Calculated properties

trigonal K2GeF6, vacancy on the fluorine sublattice, in the growth that favours it most; r2SCAN with HSE06 band edges; formation energy with the Fermi level at midgap: 0.19 eV